DFT results

GaSb (F-43m) with Mg on 3.12% of the Ga sites (5.5×10²⁰ cm⁻³), periodic array of neutral dopants, at the undoped r2SCAN+rVV10 lattice, site symmetry -43m by DFT-r2SCAN (remark: not checked against measurements) → mean nearest-neighbour distance of magnesium 2.719 angstrom, off-centre displacement of magnesium 0.00 angstrom, average first-shell distance around the replaced atom in the undoped lattice 2.643 angstrom